CoNi2Au6Ga6 in R3 by vdW-DF-cx (remark: doubtful: it includes the strain energy of another functional's geometry) → formation energy -0.07 eV per atom